Calculated properties

Substitutional magnesium on the boron site in h-boron nitride [P6₃/mmc] was studied in r2SCAN+rVV10 with HSE06 band edges (remark: this method missed its lab check on levels), where its zero-phonon energy for electron capture at a centre of charge 0 equals 3.28 eV, its relaxation energy E_rel (electron capture, initial charge 0) equals 0.54 eV, its average phonon energy ⟨ħω⟩ for electron trapping at a defect of charge 0 equals 111 meV, its classical barrier for electron capture by multiphonon emission at a center of charge 0 equals 3.44 eV and its emission FWHM at room temperature for electron capture in charge state 0 equals 0.59 eV.

WOCl4 adsorbed on bare TiN(100) (coverage 0.86 per nm², intact) was studied in r2SCAN+rVV10, where its adsorption-induced deformation energy of the surface equals 1.07 eV, its E_def(adsorbate) equals 2.97 eV, its interaction energy of the strained adsorbate and surface in the distortion/interaction analysis equals -9.13 eV, its ΔEc,nl on adsorption (nonlocal dispersion term) equals -0.72 eV, its ΔZPE of adsorption equals 0.02 eV and its highest adsorbate harmonic frequency equals 760 cm-1.

aqueous [Ni(H2NSO3)(H2O)5]⁺ (octahedral, triplet, ligand bound by 1 amide N; ligand, in any protonation state: sulfamate) was studied in B3LYP-D4/C-PCM with 12 explicit outer waters, where its mean bond length from Ni to the ligand's amide N equals 2.169 Å, its average Ni–O distance to the coordinated water molecules equals 2.100 Å, its nHB donated to outer-shell waters equals 10 and its nHB accepted from outer-shell waters equals 4.

Within harmonic transition-state theory on r2SCAN+rVV10//rev-vdW-DF2, SiI₂OC(CH₃)(CHC(CH₃)(O))* → acac* + SiI₂* on the Si-terminated IrSi(011) surface (b < a < c) (acac: acetylacetonate) (remark: the same calculation in rev-vdW-DF2 missed its lab check on barriers) is found to have a log10(k1/s⁻¹), forward step, T = 200 °C of 0.2, a log10(k1/s⁻¹), forward step, T = 300 °C of 2.8, a log10(k1/s⁻¹), forward step, T = 400 °C of 4.6 and a log10 of the backward rate constant in site⁻¹ s⁻¹ at 300 °C and unit coverages of 2.3.

Within transition-state theory on r2SCAN+rVV10, the reaction GeH4(g) → GeH3* + H* (dissociative adsorption) at two neighbouring atoms of a step's edge (bare Si and bare Si) on Si(001)-(2×1):H surface with SB steps of the nonrebonded type, bare only at the reaction site (4.73 nm² supercell) (remark: this method missed its lab check on barriers; a spin crossing wasn't calculated) is found to have a log10 of the number of barrier crossings per second per free site from the gas at 1 Torr, 400 °C of 2.9, a log10 of the number of barrier crossings per second per free site from the gas at 1 Torr, 600 °C of 2.9, a log10 of the number of barrier crossings per second per free site from the gas at 1 Torr, 800 °C of 2.9, a log10 of the number of barrier crossings per second per free site from the gas at 1 Torr, 1000 °C of 3.0 and a log k (base 10, s⁻¹) referenced to the adsorbed state, T = 400 °C of 10.2.

gaseous RhS⁺ (cation of: rhodium monosulfide) was studied in ωB97M-V//ωB97X-D3(BJ), where its multiplicity of the electronic ground state equals 5.

the Σ55 (756)[11-2] symmetric tilt grain boundary in bcc Ta was studied in r2SCAN + Landauer transport (remark: this method missed its lab check), where its ASR (area-specific resistance) equals 0.596 fΩ m², its mean reflection coefficient for electrons equals 50.6 % and its specific Landauer conductance (per unit area) equals 0.8493 ×10¹⁵ S/m².

Within scalar-relativistic r2SCAN, an isolated system of one neutral bromine atom and one neutral iodine atom (ΔE = E_pair − ΣE_atom, lowest electronic state identified) (remark: not checked against measurements) is found to have a two-body interaction energy at 2.2 Å separation of -1.453 eV and a two-body interaction energy at 2.4 Å separation of -2.172 eV.

Within transition-state theory on optB88-vdW//r2SCAN+rVV10, bis(ethylcyclopentadienyl)ruthenium adsorbed on a full inhibitor layer of acetic acid (bound by AcOH → C2H3O2* + ½ H2; 7.4 per nm²), less one molecule per cell, on clean tungsten (110) surface (1.48 nm² surface unit cell, gas-phase pressure of 10 Pa) (remark: not checked against measurements; with estimated vibrations) is found to have a common logarithm of the fraction of sites occupied by the intact molecule at equilibrium at 250 °C, disregarding reactions of -10.0.

wurtzite Al₀.₇₅Sc₀.₂₅N with titanium substituted on 18.8% of cation sites and a compensating cation-vacancy concentration of 6.25% of cation sites (single-domain, fully relaxed Al₂₄Sc₁₂Ti₉N₄₈ supercell, one special quasi-random structure) was studied in r2SCAN+rVV10 (remark: this method missed its lab check), where its piezoelectric strain constant d33 equals 65.9 pm/V, its piezoelectric strain constant d31 equals -21.1 pm/V, its piezoelectric strain constant d15 equals -1.0 pm/V and its piezoelectric strain coefficient d33,f of a laterally clamped film, along c equals 25.85 pm/V.

A defect pair of substitutional nitrogen on the oxygen site and substitutional arsenic on the silicon site in alpha-quartz silica [P3₂21] (charge 0, atom: O with 1 Si at 1.64 Å and 1 As at 1.72 Å, 1.7 Å from the defect) was studied in r2SCAN meta-GGA, where its ground-state q_Bader(O) equals -1.37 e and its change in O Bader charge relative to the perfect crystal equals 0.25 e.

Within HISS, an H interstitial near the Al₂O₃/Al₀.₂₅Ga₀.₇₅N(0001) interface (z = 5.0 Å into the a-Al₂O₃ from interface 1, Al₀.₂₅Ga₀.₇₅N Ga face (0001) against amorphous Al₂O₃, coordination 1 O (q = +1) and 2 Al (q = -1)) (remark: one site in one model; its depth differs with its charge; the same calculation in HSE06 missed its lab check) is found to have an Et − Ev (+1/-1), Al₀.₂₅Ga₀.₇₅N of 3.59 eV.

Within r2SCAN meta-GGA, a defect pair of a vacant oxygen site and substitutional niobium on the hafnium site in monoclinic hafnium oxide (on O bonded to 4 Hf at 2.20 Å on average, magnetization 0 μB per cell at charge +1 and 1 μB per cell at charge 0) (remark: such values missed their lab check) is found to have a lattice relaxation energy in charge state +1, starting from the relaxed structure of charge state 0 of 0.80 eV, a Huang–Rhys factor for lattice relaxation after the charge-state change 0 → +1, evaluated in charge state +1 of 17, an effective phonon energy ħΩ in charge state +1, along the +1/0 configuration coordinate of 37 meV, a lattice relaxation energy in charge state 0, starting from the relaxed structure of charge state +1 of 0.78 eV, a Huang–Rhys factor for lattice relaxation after the charge-state change +1 → 0, evaluated in charge state 0 of 17 and an effective phonon energy ħΩ in charge state 0, along the +1/0 configuration coordinate of 35 meV.

gaseous MoCpMe(CO) (name: carbonyl(cyclopentadienyl)(methyl)molybdenum) was studied in ωB97X-D3(BJ) (remark: a ground state's spin is unsure), where its net Hirshfeld charge on the Mo atom equals 0.45 e, its total Hirshfeld charge of the cyclopentadienyl group equals -0.05 e, its sum of Hirshfeld atomic charges over the CH3 ligand equals -0.25 e, its charge on the carbonyl ligand from Hirshfeld population analysis equals -0.15 e, its Hirshfeld atomic spin population of molybdenum equals 1.57 and its Hirshfeld spin density on the cyclopentadienyl ligand equals 0.16.

The γ-line for a rigid shift of 1/2[111̄] on the (112) plane of IrAl intermetallic [Pm3̄m] was studied in PBEsol on r2SCAN geometries (remark: not checked against measurements), where its γ-surface energy at the full slip vector, atoms relaxed only perpendicular to the slip plane equals 1580 mJ/m².

F atom adsorbed on the Si-terminated Mo₃Si(110) surface was studied in detailed balance with unit sticking on optB88-vdW//rev-vdW-DF2 (remark: the same calculation in rev-vdW-DF2 missed its lab check on binding energies), where its log10 of the desorption rate constant in s⁻¹ at 200 °C equals -39.1, its log10 of the desorption rate constant in s⁻¹ at 300 °C equals -29.8 and its log10 of the desorption rate constant in s⁻¹ at 400 °C equals -23.2.

Within HSE06 hybrid DFT, polar orthorhombic (Pca21) ZrO2 with Y on 6.25% of the cation sites and Nb on 6.25% of the cation sites (stress-free, one quasi-random Zr28Y2Nb2O64 cell) is found to have a mean strain-clamped static permittivity, electronic plus ionic of 26.0, a clamped static relative permittivity along a (long axis) of 21.6, a static dielectric constant along b at fixed strain of 28.2 and an ε33^S (static, polar axis c) of 28.1.

Within transition-state theory on optB88-vdW//r2SCAN+rVV10, the reaction C6H9* + H2O → hexyne + OH* at a full inhibitor layer of 3-hexyne (bound by hexyne → C6H9* + ½ H2; 2.7 per nm²) on clean copper (111) surface (1.48 nm² surface unit cell, gas-phase pressure of 10 Pa) (remark: r2SCAN+rVV10 missed its lab check on layers' densities and losses; a higher saddle may lie on the way) is found to have an Arrhenius activation energy of the reaction from the adsorbed state at 250 °C of 0.52 eV, a log10(k/s⁻¹) from the adsorbed state at 250 °C of 5.6, a base-10 logarithm of the reverse rate coefficient in s⁻¹ at 250 °C of 3.8 and a log10 of the reactive uptake coefficient at 250 °C of -6.5.

Si-terminated PtSi(011) with one Pt atom 4.0 Å below the surface replaced by Mo (indices refer to a cell with b < a < c) was studied in rev-vdW-DF2 (remark: this method missed its lab check on pure metals), where its ΔE_sub (Mo from Mo(s), Pt to Pt(s)) equals 0.87 eV.

Substitutional arsenic on the silicon site in β-silicon nitride (1E20 defects/cm3 of charge -1, As shifted off its lattice site (interstitial-like, adjacent vacancy), phonon scattering by carriers not included) was studied in HSE06 (partly with r2SCAN force constants) + T-matrix and Boltzmann transport (remark: the same calculation in r2SCAN missed its lab check on dopants that give free carriers; the defect's scattering is probably a little low; this method makes the pure crystal's conductivity far too high), where its average phonon-defect relaxation rate 1/τ at 2 THz, force-constant change only equals 0.71 ns⁻¹, its average phonon-defect relaxation rate 1/τ at 3 THz, force-constant change only equals 9.0 ns⁻¹, its average phonon-defect relaxation rate 1/τ at 4 THz, force-constant change only equals 12 ns⁻¹, its average phonon-defect relaxation rate 1/τ at 6 THz, force-constant change only equals 140 ns⁻¹, its average phonon-defect relaxation rate 1/τ at 8 THz, force-constant change only equals 150 ns⁻¹ and its average phonon-defect relaxation rate 1/τ at 12 THz, force-constant change only equals 130 ns⁻¹.

Within LAK ΔSCF on r2SCAN geometries, an N atom (bonded to 6 Ti at 2.09 to 2.15 Å; 4.3 Å into the electrode from the electrode's outer plane) in a stack of m-phase ZrO₂(010) film between TiN(001) contacts with 5.5 added oxygen atoms per square nanometer (remark: atoms' shifts narrowly missed their lab check; one small model of the interface) is found to have a N 1s XPS peak position in binding energy (EF = 0, calibrated to one measured peak) of 397.12 eV and a N 1s core-level shift (CLS) with respect to the mean line inside the electrode of 0.00 eV.

An O atom (neighbours Zn at 1.93 Å (which has 4 O), Zn at 2.01 Å (4 O), Zn at 2.03 Å (4 O), In at 2.11 Å (5 O)) in amorphous phase of In-Ga-Zn-O with 1:1:2 cation stoichiometry (melt-quench model no. 2, without defects, 1 eV smearing, energy calibration from the experimental ZnO peak position) was studied in LAK with a full core hole on r2SCAN geometries (remark: such values missed their lab check; a learned potential made the glass), where its onset energy of the oxygen K-edge NEXAFS spectrum at the 0.25 Mb level equals 532.12 eV, its O K-edge XAS centroid (528–548 eV) equals 538.49 eV, its E_peak (O K-edge XAS, peak 1 of 3) equals 534.3 eV, its O K-edge photoabsorption peak location (no. 2 of 3) equals 537.4 eV and its E_peak (O K-edge absorption, peak 3 of 3) equals 543.2 eV.

Within r2SCAN+rVV10 on rescaled r2SCAN geometries, an oxygen interstitial defect in Mo₃Al intermetallic [Pm3̄n] (ground-state site, O source: H₂O, by-product: H₂) (remark: not checked against measurements) is found to have a solution energy without ZPE correction of 2.36 eV and a heat of solution with the ZPE correction calculated in r2SCAN of 2.17 eV.

the aqueous cleavage of the Si-O bond of Si(OH)2-O in the ring Si(OH)2O(SiH2O)4 (a cluster model of SiO2) by HF (3 further explicit waters, etchant at 1 mol/L, associative path) was studied in LC-ωPBE-D3(BJ)/SMD//B3LYP-D4 (remark: this method missed its lab check; the change with temperature is unreliable), where its log₁₀(k_TST/s⁻¹) per bond (80 °C, [etchant] = 1 M) equals 4.1.